Computed values

Within PBEsol+DMFT, the (110) surface of Mn5FeCo4 (space group P4/mmm) (4.0 Å film) is found to have a maximum PM-phase persistent d-shell moment of 3.911 Bohr magnetons and a maximum equal-time d-shell moment of 3.988 Bohr magnetons.
Within MS0, an In atom occupying a Zr lattice site in K2NiF4-type Ba2ZrO4 (1 out of 5) (remark: doubtful: it includes the strain energy of another functional's geometry) is found to have a substitution energy of 7.8 eV.
orthorhombic La2Cu5PdNi4 (space group Cmmm) was studied in DFT (r2SCAN), where its DOS near E_F (about ±0.4 eV) equals 0.483 states/eV per atom and its ΔH_mix relative to LaPd3Ni2 (P6/mmm) and LaCu3Ni2 (P6/mmm) equals -24.48 meV atom⁻¹.
Fe2PdPt5 (space group I4/mmm) was studied in DFT (r2SCAN) (remark: not the ground state), where its DOS near E_F (about ±0.4 eV) equals 0.765 states/eV per atom, its spin polarization ratio near the Fermi energy equals -33.66 %, its maximum spin magnetic moment on a single atom equals 3.570 Bohr magnetons, its orbital moment m_orb of the most strongly magnetic element equals 0.066 Bohr magnetons and its ΔH_mix relative to FePd3 (Pm-3m) and FePt3 (Pm-3m) equals -9.192 meV atom⁻¹.
Sb substituting for Te (site 2 of 4) in BaCu6SeTe6 (space group P2) (1 in 12) was studied in DFT-PBEsol, where its calculated E_gap (HOMO-LUMO) equals 0.000 eV.
A Sb atom occupying a W lattice site (site 1 of 3) in trigonal W3MoS5Te3 (space group P3m1) (1 out of 9) was studied in r2SCAN+rVV10, where its lattice parameter along the a axis equals 3.309 Å, its lattice constant c equals 26.65 Å, its mean distance between the dopant and its 6 nearest neighbours equals 2.811 Å and its change in average atomic volume equals 2.159 %.
Within HSE06+D3, monoclinic TlCl3 (space group C2/m) is found to have a density ρ of 4.437 g/cm³, a mean distance to the closest neighbouring atom of 2.598 Å, a lattice parameter along the a axis of 6.620 Å, a lattice constant b of 11.47 Å, a lattice constant c of 6.493 Å and a conventional unit cell angle β of 109.3 °. Measurements on TlCl3 (C2/m) find a density of 4.7 g/cm³ (monoclinic).
Within WC, the (110) surface of MgRuIrGe (space group F-43m) (8.5 Å film) is found to have a work function Φ of 4.5 eV.
The (100) surface of Pt5Al (space group C2/m) (11.5 Å film) was studied in HISS (remark: doubtful: it includes the strain energy of another functional's geometry), where its E_surf equals 1.7 J/m^2.
Within hybrid DFT (HSE06), the (001) surface of MgYPd (space group Pnma) (12.8 Å film) is found to have a work function Φ of 3.0 eV.
Within r2SCAN+D3(BJ), a W atom occupying a Si lattice site (site 2 of 2) in monoclinic SiSe2 (space group P21/c) (1 out of 8) is found to have a substitution energy of 2.4 eV.
tetragonal CsRbCa2Bi2 (space group P4mm) was studied in hybrid DFT (HSE06), where its atomic volume equals 45 A^3/atom.